Computed values

Formula	Space group	System	Method	Remark	Result
monoclinic CdMnSe2	#8	neutral Mn_Cd, 32-atom simulation cell	r2SCAN	-	net μ_spin per cell 5 μ_B; largest atomic spin magnetic moment 4.326 μ_B
orthorhombic Cs2PtCl3F3	#42	neutral V_Cl (site 2 of 2), 36-atom simulation cell	PBEsol	-	net μ_spin per cell 1 μ_B; largest atomic spin magnetic moment 0.379 μ_B
monoclinic Ga2Al3P3As2	#8	neutral V_Ga (next to 2 As and 2 P), 30-atom simulation cell	PBE	doubtful: the moment doesn't fit the electron count, so bands are partly filled on this k-mesh	net μ_spin per cell 1.37 μ_B; largest atomic spin magnetic moment 0.192 μ_B
monoclinic CoV2O6	#12	neutral F_i, 27-atom simulation cell	PBEsol	doubtful	net μ_spin per cell 10 μ_B